Calculated properties

| Compound | Symmetry | System | Functional | Remark | Result |
|---|---|---|---|---|---|
| triclinic Cd$_{2}$Zn$_{3}$Te$_{2}$O$_{3}$ | No. 1 | on the lattice of Mg2Zn3Te2O3 | HSE06 hybrid DFT | - | mean NN distance 2.119 Å; mean first-shell distance at the Cd site 2.192 Å |
| WCo4Rh4 | Cm | +2% biaxial strain in the (100) plane, other dimensions held | DFT (PBEsol) | - | mean NN distance 2.583 Å; minimum first-shell distance around Rh 2.579 Å; maximum first-shell bond length around rhodium 2.723 Å |
| rhombohedral LiNbO$_{3}$ (lithium niobate) | No. 167 | on the lattice of LiUO3 | DFT (PBEsol) | - | mean NN distance 2.093 Å; mean distance d$_{avg}$ of the 6 nearest atoms from the Nb site 2.048 Å |
| hexagonal In$_{3}$Sb$_{2}$Te | No. 194 | on the lattice of Sc3Sb2Te | r2SCAN meta-GGA | - | mean NN distance 2.923 Å; mean distance d$_{avg}$ of the 6 nearest atoms from the In site 2.950 Å |
| orthorhombic Mg$_{2}$Lu$_{3}$In | No. 65 | on the lattice of Mg2La3In | DFT (PBEsol) | - | mean NN distance 3.336 Å; mean first-shell distance at the Lu site 3.476 Å |
| monoclinic Sc$_{6}$GeTe$_{3}$Se$_{2}$ | No. 12 | on the lattice of Y6GeTe3Se2 | DFT (PBEsol) | - | mean NN distance 2.837 Å; mean distance d$_{avg}$ of the 6 nearest atoms from the Sc site 2.967 Å |
| orthorhombic Al$_{4}$Se$_{4}$TeS | No. 25 | +3% biaxial strain in the (100) plane, other dimensions held | r2SCAN meta-GGA | - | mean NN distance 2.387 Å; minimum first-shell distance around Al 2.220 Å; maximum first-shell bond length around aluminum 2.570 Å |
| trigonal GeSnS$_{2}$Te$_{2}$ | No. 164 | on the lattice of HfSnS2Te2 | r2SCAN+D3(BJ) | - | mean NN distance 2.696 Å; mean distance d$_{avg}$ of the 6 nearest atoms from the Ge site 2.778 Å |
| tetragonal V$_{5}$Se$_{4}$ | No. 87 | +4.5% uniaxial strain along [100], other dimensions held | r2SCAN meta-GGA | - | mean NN distance 2.533 Å; minimum first-shell distance around Se 2.508 Å; maximum first-shell bond length around selenium 2.686 Å |
| rhombohedral Ga (gallium) | No. 166 | -2.25% biaxial strain in the (0001) plane, other dimensions held | r2SCAN meta-GGA | - | mean NN distance 2.486 Å; minimum first-shell distance around Ga 2.385 Å; maximum first-shell bond length around gallium 2.643 Å |
| trigonal Hg$_{2}$Cd$_{4}$S$_{3}$Se$_{3}$ | No. 156 | on the lattice of Hg2Zn4S3Se3 | HSE06 hybrid DFT | - | mean NN distance 2.462 Å; mean distance d$_{avg}$ of the 4 nearest atoms from the Cd site 2.485 Å |
| Mg2Ni10As3P | C2 | +3% biaxial strain in the (010) plane, other dimensions held | r2SCAN meta-GGA | - | mean NN distance 2.338 Å; minimum first-shell distance around Ni 2.194 Å; maximum first-shell bond length around nickel 2.778 Å |
| orthorhombic Cd$_{2}$AlNS$_{2}$ | No. 36 | on the lattice of Zn2AlNS2 | HSE06 hybrid DFT | - | mean NN distance 2.029 Å; mean first-shell distance at the Cd site 2.113 Å |
| Al2LuYO6 | No. 123 | on the lattice of LaLuAl2O6 | HSE06 hybrid DFT | - | mean NN distance 2.010 Å; mean distance d$_{avg}$ of the 12 nearest atoms from the Y site 2.630 Å |
| tetragonal Ga$_{2}$GeO | No. 122 | on the lattice of Al2GeO | r2SCAN meta-GGA | - | mean NN distance 2.101 Å; mean distance d$_{avg}$ of the 2 nearest atoms from the Ga site 2.018 Å |
| orthorhombic MgInF$_{5}$ | No. 71 | - | DFT (PBEsol) | doubtful | mean NN distance 1.956 Å; mean distance d$_{avg}$ of the 4 nearest atoms from the In site 2.102 Å |
| monoclinic Hf$_{3}$Si$_{3}$N$_{8}$ | No. 5 | +1% biaxial strain in the (001) plane, other dimensions held | r2SCAN meta-GGA | - | mean NN distance 1.801 Å; minimum first-shell distance around Si 1.698 Å; maximum first-shell bond length around silicon 1.867 Å |
| Pd7PbSb2 | Fmmm | on the lattice of Pd7PbAs2 | r2SCAN meta-GGA | - | mean NN distance 2.615 Å; mean distance d$_{avg}$ of the 8 nearest atoms from the Sb site 2.577 Å |
| monoclinic Zr$_{5}$TaRu$_{8}$Ga$_{2}$ | No. 10 | +2.4% biaxial strain in the (100) plane, other dimensions held | r2SCAN meta-GGA | - | mean NN distance 2.729 Å; minimum first-shell distance around Ta 2.704 Å; maximum first-shell bond length around tantalum 2.781 Å |
| triclinic FeCo$_{3}$Pd | No. 2 | +1.5% uniaxial strain along [010], other dimensions held | DFT (PBEsol) | - | mean NN distance 2.466 Å; minimum first-shell distance around Fe 2.437 Å; maximum first-shell bond length around iron 2.674 Å |
| Ti2SSeTe2 | No. 160 | on the lattice of Mo2SSeTe2 | r2SCAN+D3(BJ) | - | mean NN distance 2.545 Å; mean distance d$_{avg}$ of the 6 nearest atoms from the Ti site 2.602 Å |
| nickel orthosilicate spinel | - | +3% biaxial strain in the (001) plane, other dimensions held | r2SCAN meta-GGA | - | mean NN distance 1.791 Å; minimum first-shell distance around Ni 2.070 Å; maximum first-shell bond length around nickel 2.128 Å |
| scheelite-type barium tungstate | No. 88 | -3.6% uniaxial strain along [001], other dimensions held | HSE06 hybrid DFT | - | mean NN distance 1.933 Å; minimum first-shell distance around O 1.782 Å; maximum first-shell bond length around oxygen 1.782 Å |
| monoclinic Rb$_{2}$SrZn$_{2}$S$_{4}$ | No. 12 | on the lattice of Cs2SrZn2S4 | DFT (PBEsol) | - | mean NN distance 2.614 Å; mean distance d$_{avg}$ of the 14 nearest atoms from the Rb site 3.747 Å |
| perovskite LaNiO$_{3}$ | No. 167 | +3% biaxial strain in the (0001) plane, other dimensions held | r2SCAN meta-GGA | - | mean NN distance 2.074 Å; minimum first-shell distance around O 1.971 Å; maximum first-shell bond length around oxygen 1.971 Å |
| bilayer nickelate La326 | - | +2.4% biaxial strain in the (001) plane, other dimensions held | r2SCAN meta-GGA | - | mean NN distance 2.199 Å; minimum first-shell distance around La 2.382 Å; maximum first-shell bond length around lanthanum 2.584 Å |
| gamma-CuTi-type TiAg | - | +1.6% uniaxial strain along [110], other dimensions held | r2SCAN meta-GGA | - | mean NN distance 2.853 Å; minimum first-shell distance around Ti 2.787 Å; maximum first-shell bond length around titanium 2.954 Å |
| orthorhombic SnGe$_{3}$Se$_{3}$Te | No. 38 | +2% biaxial strain in the (100) plane, other dimensions held | HSE06 hybrid DFT | - | mean NN distance 2.686 Å; minimum first-shell distance around Se 2.553 Å; maximum first-shell bond length around selenium 3.502 Å |
| tetragonal SiS2 | I-42d | +1.2% shear strain between [110] and [001] | HSE06 hybrid DFT | - | mean NN distance 2.135 Å; minimum first-shell distance around S 2.134 Å; maximum first-shell bond length around sulfur 2.138 Å |
| Ir (iridium) | - | +1.5% shear strain between [110] and [001] | r2SCAN meta-GGA | - | mean NN distance 2.710 Å; minimum first-shell distance around Ir 2.710 Å; maximum first-shell bond length around iridium 2.738 Å |
| monoclinic WTaMoCo$_{5}$ | No. 8 | on the lattice of WTaMoRu5 | DFT (PBEsol) | - | mean NN distance 2.585 Å; mean distance d$_{avg}$ of the 12 nearest atoms from the Co site 2.725 Å |
| L12 Fe3Pt | Pm-3m | +1% biaxial strain in the (111) plane, other dimensions held | r2SCAN meta-GGA | - | mean NN distance 2.655 Å; minimum first-shell distance around Fe 2.655 Å; maximum first-shell bond length around iron 2.673 Å |